First-principles data

r²SCAN run on tetragonal Y₂MnAuC (P4/mmm) finished: Mn spin moment magnitude (with SOC) = 3.03 μ_B
r²SCAN run on orthorhombic CrAu₅ (Cmmm) finished: Cr spin moment magnitude (with SOC) = 3.80 μ_B
r²SCAN run on tetragonal Pt₂NiAl (I4/mmm) finished: Ni spin moment magnitude (with SOC) = 0.78 μ_B, total ms (with SOC) = 0.94 μB per formula unit
r²SCAN+U run on Na3WF7 (Cm) finished: W spin moment magnitude (with SOC) = 0.96 μ_B, total ms (with SOC) = 1.97 μB per formula unit
r²SCAN+U+rVV10 run on NaMnPuCl6 (P-31c) finished: Mn spin moment magnitude (with SOC) = 4.49 μ_B, Pu spin moment magnitude (with SOC) = 4.54 μ_B
r²SCAN run on rhombohedral Co₂NiIrGa₄ (R3̄m) finished: Co spin moment magnitude (with SOC) = 1.33 μ_B
r²SCAN run on tetragonal Y₂UAs₃ (I4/mmm) finished: U spin moment magnitude (with SOC) = 2.19 μ_B, total ms (with SOC) = 2.62 μB per formula unit
r²SCAN run on rhombohedral Hf₄Co₂IrCu (R3̄m) finished: Hf spin moment magnitude (with SOC) = 0.12 μ_B, Co spin moment magnitude (with SOC) = 1.55 μ_B, Ir spin moment magnitude (with SOC) = 0.18 μ_B, total ms (with SOC) = 2.07 μB per formula unit
r²SCAN+rVV10 run on orthorhombic KAgUTe₃ (Cmcm) finished: U spin moment magnitude (with SOC) = 2.03 μ_B
r²SCAN run on monoclinic AmTiO₃Cl (C2/m) finished: Am spin moment magnitude (with SOC) = 5.10 μ_B, total ms (with SOC) = 5.83 μB per formula unit
r²SCAN run on cubic ScHfCoRh (F4̄3m) finished: Hf spin moment magnitude (with SOC) = 0.15 μ_B, Co spin moment magnitude (with SOC) = 1.45 μ_B, Rh spin moment magnitude (with SOC) = 0.30 μ_B, total ms (with SOC) = 1.04 μB per formula unit
r²SCAN+U run on monoclinic Bi₂MnF₁₁ (C2/c) finished: Mn spin moment magnitude (with SOC) = 2.43 μ_B, total ms (with SOC) = 3.01 μB per formula unit
r²SCAN+U run on trigonal RbTlNpF₆ (P3̄1c) finished: Np spin moment magnitude (with SOC) = 2.45 μ_B, total ms (with SOC) = 2.87 μB per formula unit
r²SCAN run on AgBi2PuO8 (C2/m) finished: Pu spin moment magnitude (with SOC) = 0.94 μ_B
r²SCAN run on tetragonal TaVRu (P4/nmm) finished: V spin moment magnitude (with SOC) = 0.35 μ_B, total ms (with SOC) = 0.36 μB per formula unit
r²SCAN+rVV10 run on Cs2CdNp2S6 (C2/m) finished: Np spin moment magnitude (with SOC) = 2.77 μ_B